DFT results

We ran transition-state theory on optB88-vdW//r2SCAN+rVV10 on the reaction [C8H17O3P]H* + MoCl5 → [C8H17O3P]MoCl4* + HCl at a full inhibitor layer of octylphosphonic acid (bound by OctPO3H2 → PC8H18O3* + ½ H2; 5.0 per nm²) on bare TiN(100) (1.78 nm² cell, gas at 10 Pa) (remark: not checked against measurements; a higher saddle may lie on the way; the adsorbed precursor is ionized, so this holds only at about one per cell; with estimated vibrations) and found that its Arrhenius activation energy of the reaction from the adsorbed state (400 °C) is 1.62 eV and its log10 of the rate constant of the reaction from the adsorbed state in s⁻¹ (400 °C) is -1.4.

When the reaction Hf(OiPr)4 → C12H27HfO4* + H* (by C-H scission; Hf(OiPr)4 = tetraisopropoxohafnium) at a full inhibitor layer of acetylacetone (enol) (bound by Hacac → C5H7O2* + ½ H2; 2.7 per nm²) on clean (111) surface of copper (in-plane cell area 1.48 nm², pressure of the gas 10 Pa) is calculated with transition-state theory on optB88-vdW//r2SCAN+rVV10 (remark: not checked against measurements; a product has no bond to the surface, and might desorb; an unconfirmed saddle; assumes that the H is carried off; the inhibitors move aside, over an unknown barrier; with estimated vibrations), the log10 of the net rate per site in s⁻¹, ignoring competing reactions (150 °C) is 0.9, the log10 of the net rate per site in s⁻¹, ignoring competing reactions (250 °C) is 0.0 and the log10 of the net rate per site in s⁻¹, ignoring competing reactions (350 °C) is -0.5.

We ran rev-vdW-DF2//r2SCAN+rVV10 on H2 adsorbed on methylated amorphous SiO2 (a model of SiOCH), with 2.8 Si-CH3 and 1.4 OH per nm², carrying the product of O-H* + Mo(cht)(CO)3 → O-Mo(CO)3(cht·H)* (1.45 nm² of surface per supercell) (remark: not checked against measurements; one patch of a glass that a learned potential made; the precursor's own reaction is doubtful; the slab may have a lower form) and found that its molecular adsorption energy (negative if bound) is -0.08 eV.

When the reaction C8H20NSi* → CH2* + C7H18NSi* at a full inhibitor layer of butyl(dimethylamino)dimethylsilane (bound by SiMe2(nBu)(NMe2) → SiC8H20N* + ½ H2; 2.0 per nm²) on clean (110) surface of tungsten (1.48 nm² of surface per supercell) is calculated with r2SCAN+rVV10, the Si-C distance at the transition state (a bond that the reaction breaks) is 2.11 Å, the lower bound on the transition state's imaginary frequency is 127 cm-1 and the zero-point correction to the activation barrier is -0.03 eV.

We ran r2SCAN+rVV10 on tricarbonyl(trimethylenemethane)ruthenium adsorbed on hydroxylated monoclinic HfO2(-111), with 2.3 terminal OH and 2.3 bridging OH per nm² (1.31 nm² cell) (remark: not checked against measurements) and found that its molecular adsorption energy (negative if bound) is -0.96 eV.

We ran transition-state theory on optB88-vdW//r2SCAN+rVV10 on the reaction CH3O3S* + H2O → MeSO3H + OH* at a full inhibitor layer of methanesulfonic acid (bound by MeSO3H → CH3SO3* + ½ H2; 5.7 per nm²) on clean (0001) surface of ruthenium (in-plane cell area 1.57 nm², pressure of the gas 10 Pa) (remark: r2SCAN+rVV10 missed its lab check on layers' densities and losses; the reference surface relaxed to a lower form; the top comes before the co-reactant splits) and found that its Arrhenius activation energy of the reaction from the adsorbed state (250 °C) is 2.54 eV, its log10 of the rate constant of the reaction from the adsorbed state in s⁻¹ (250 °C) is -13.7, its log10 of the reverse rate constant in s⁻¹ (250 °C) is -9.0 and its log10 of the reaction probability per collision (250 °C) is -24.5.